Computed values

r2SCAN on HSE06 geometries run on diamond (C), Cd on a lattice site, charge 0, spin 1, about C3v symmetry, nucleus: C with 4 C at 1.52 to 1.55 Å, 2.29 Å from the atom with the most spin, mean of 6 alike (remark: in a test radical the isotropic part was over 25% off the all-electron value) finished: ¹³C isotropic hyperfine parameter a_iso = 16.8 MHz, axial component b of the carbon-13 hyperfine tensor (A∥ = a + 2b) = 2.43 MHz
HSE06 run on 4H-SiC, Ca at the Si position, 4H polytype, charge 0, spin 1, on the quasi-cubic site of Si, about Cs symmetry, nucleus: C with 3 Si at 1.84 to 1.86 Å and 1 Ca at 2.24 Å, with the most spin, mean of 2 alike finished: ¹³C isotropic hyperfine parameter a_iso = 30.9 MHz, axial component b of the carbon-13 hyperfine tensor (A∥ = a + 2b) = 28.5 MHz, site spin magnetisation (Voronoi-cell integration) = 0.603 electrons, spin-up minus spin-down s occupation in the atom's PAW sphere = 0.019 electrons, Np↑ − Np↓ in the atom's PAW sphere = 0.321 electrons